Ta_1 on Pt(100) was studied in r2SCAN+rVV10 (remark: this method missed its lab check on metal adatoms; one such structure, met by chance), where its adsorption energy relative to the gas-phase atom after incorporation into or restructuring of the surface equals -10.732 eV.

a lone Co adatom on the Zn-alloyed Al(111) surface, with Zn in 25% of top-layer sites was studied in r2SCAN+rVV10 (remark: this method missed its lab check on metal adatoms; a lower site may have been missed; functionals disagree on its spin; the added element's arrangement is assumed; one such structure, met by chance), where its adsorption energy relative to the gas-phase atom after incorporation into or restructuring of the surface equals -5.057 eV.

a single Pd adatom on bare InP(110) was studied in r2SCAN+rVV10 (remark: this method missed its lab check on metal adatoms; one such structure, met by chance), where its adsorption energy relative to the gas-phase atom after incorporation into or restructuring of the surface equals -3.889 eV.

Within DFT-PBEsol, Co_1 on Zr(0001) (remark: the same calculation in r2SCAN+rVV10 missed its lab check on metal adatoms; functionals disagree on its spin; one such structure, met by chance) is found to have an adsorption energy relative to the gas-phase atom after incorporation into or restructuring of the surface of -6.377 eV.

Within r2SCAN+rVV10, an individual gold atom adsorbed on TiN(111) with a full fluorine adlayer continuing the nitrogen sublattice (remark: this method missed its lab check on metal adatoms; an idealized termination; one such structure, met by chance) is found to have an adsorption energy relative to the gas-phase atom after incorporation into or restructuring of the surface of -1.223 eV.